Simulation summary

r2SCAN+rVV10 gives the reaction N-H* + Hf(NMe2)4 → N-Hf(NMe2)3* + HNMe2 (Hf(NMe2)4 = tetrakis(dimethylamido)hafnium) at a full inhibitor layer of trichloro(propyl)silane (bound by Si(nPr)Cl3 + H* → SiC3H7Cl2* + HCl; 2.6 per nm²) on amorphous Si3N4 with surface densities of 4.3 NH2 and 4.3 NH per nm² (1.16 nm² supercell) (remark: not checked against measurements; its edge-sharing tetrahedra may be unusually reactive; one patch of a glass that a learned potential made; the slab has a lower form) a reaction energy from the separated reactants to the adsorbed products of 1.09 eV.
PBE0-D3(BJ) on r2SCAN+rVV10 geometries predicts that the reaction Si-O + H2 → Si-H + H-O of one molecule with one Si-O bond in P-doped amorphous SiO2 (PSG) with eight Si atoms for every P atom (simulation cell Si32P4O74) (one bond chosen for product stability, 1.63 Å long, coordination 4 O at the attacked Si and 2 Si at the leaving O, angle at that O 156°) (remark: the same calculation in r2SCAN+rVV10 missed its lab check on reaction energies; the glass is a bond-switching model) has a ΔrE relative to the infinitely separated molecule and glass, negative if exoergic of 0.41 eV.
rev-vdW-DF2 gives the reaction HI* → H* + I* on Al-terminated θ-CuAl2(001) (remark: not checked against measurements) an energy change of the surface reaction, each species adsorbed on its own of -1.47 eV.
HSE06-D3(BJ)//r2SCAN+rVV10 predicts that the reaction N-H* + Ru(dmbd)(CO)3 → N-Ru(CO)3(dmbd·H)* (Ru(dmbd)(CO)3 = tricarbonyl(2,3-dimethylbutadiene)ruthenium) on NH2/NH3-terminated AlN(0001), with NH2 on 3/4 and NH3 on 1/4 of the topmost Al atoms (1.00 nm² supercell) (remark: not checked against measurements; includes a surface proton's move; the polar slab has an unscreened field) has a reaction energy from the separated reactants to the adsorbed products of 1.88 eV.
r2SCAN+rVV10//rev-vdW-DF2 gives the formation of C2H6* and Zn* from Zn(C2H5)* and H* on Rh(111) (remark: this method puts whole depositions too far uphill; the slab's lower magnetic state isn't used) an energy change of the surface reaction, each species adsorbed on its own of -0.06 eV.
rev-vdW-DF2//r2SCAN+rVV10 predicts that the reaction O-H* + Ru(EtCp)2 → O-Ru(EtCp)* + EtCpH (Ru(EtCp)2 = bis(ethylcyclopentadienyl)ruthenium) at a full inhibitor layer of butyl(dimethylamino)dimethylsilane (bound by SiMe2(nBu)(NMe2) + H* → SiC6H15* + C2H7N; 2.1 per nm²) on amorphous SiO2 with 4.1 OH per nm² (1.45 nm² cell) (remark: not checked against measurements; one patch of a glass that a learned potential made; the slab has a lower form) has a reaction energy from the separated reactants to the adsorbed products of 1.50 eV.
r2SCAN+rVV10 gives the reaction SiH4 → SiH3* + H* on amorphous Al2O3 with 7.2 OH per 100 Å² of surface (1.11 nm² supercell) (remark: not checked against measurements; one patch of a glass that a learned potential made; the slab has a lower form) a reaction energy to the adsorbed products relative to the separated reactants (annealed surface) of 0.15 eV.
r2SCAN+rVV10 gives the reaction O-H* + Hf(NMe2)4 → O-Hf(NMe2)3* + HNMe2 (first ligand exchange) on TiN(111), with a full layer of O in the places of the next N, and H on one O in three (0.93 nm² surface cell) (remark: not checked against measurements; other bonds change too) a ΔE_rxn from the separated reactants to the separated products of -3.21 eV and a reaction energy excluding product desorption (separated reactants to adsorbed products) of -3.06 eV.
optB88-vdW//rev-vdW-DF2 predicts that the reaction Mo((CH3)3CN)2(N(CH3)2)2* + O* → Mo(CH3C(CH2)(CH3)N)((CH3)3CN)(N(CH3)2)2* + OH* on Mo(111) (remark: this method puts whole depositions too far uphill) has an energy change of the surface reaction, each species adsorbed on its own of 0.33 eV.
rev-vdW-DF2 predicts that the reaction Ru(acac)* + O* → Ru* + CH3C(O)2CHC(CH3)O* on Ru(0001) (acac: acetylacetonate) (remark: this method puts whole depositions too far uphill) has an energy change of the surface reaction, each species adsorbed on its own of 0.95 eV.
rev-vdW-DF2 predicts that the reaction NiCp(NO)* → Ni(Cp)* + NO* on Ni(111) (remark: this method puts whole depositions too far uphill) has an energy change of the surface reaction, each species adsorbed on its own of -0.26 eV.
optB88-vdW//r2SCAN+rVV10 gives the reaction Ru(tmm)(CO)3 → Ru(CO)3* + tmm* (Ru(tmm)(CO)3 = tricarbonyl(trimethylenemethane)ruthenium) at a full inhibitor layer of aniline (bound by aniline → C6H6N* + ½ H2; 5.4 per nm²), less one molecule per cell, on bare Cu(111) (1.48 nm² cell) (remark: not checked against measurements) a reaction energy from the separated reactants to the adsorbed products of 1.54 eV.
RPBE//rev-vdW-DF2 gives CH4 dissociation to CH3 + H on Ir(111) with 7.8 preadsorbed CH3 per nm² (surface cell area 1.03 nm²) (remark: not checked against measurements) an energy change of the surface reaction, each species adsorbed on its own of 2.11 eV.
r2SCAN+rVV10 gives the reaction [C4H9O]* + Ru(tmm)(CO)3 → [C4H9O]Ru(tmm)(CO)2* + CO (Ru(tmm)(CO)3 = tricarbonyl(trimethylenemethane)ruthenium) at a full inhibitor layer of butanal (bound by butanal + H* → C4H9O*; 3.0 per nm²), less one molecule per cell, on hydroxylated monoclinic ZrO2 (-111) surface with a bridging OH density of 4.5 nm⁻² (1.33 nm² supercell) (remark: not checked against measurements; the separated products may be too high) a ΔE_rxn (separated reactants → separated products) of 1.15 eV.
ωB97M-V//r2SCAN+rVV10 predicts that the reaction aniline → aniline* (which only swaps a proton with the surface) on amorphous TiO2 with 4.1 OH per 100 Å² of surface (1.46 nm² supercell) (remark: not checked against measurements; one patch of a glass that a learned potential made; other bonds change too; the step only swaps a proton, and leaves the molecule whole) has a reaction energy from the separated reactants to the adsorbed products of -1.24 eV.
r2SCAN+rVV10//rev-vdW-DF2 predicts that the surface reaction CHOH_ads → CH_ads + OH_ads on Al3Ti(110), Al termination (remark: not checked against measurements) has an energy change of the surface reaction, each species adsorbed on its own of -2.03 eV.